Calculations on Sc2Rh5Te (Pbam) with DFT (r2SCAN) yield an ε_2^inter(3 eV) of 17 and an ε_2^inter(5 eV) of 11.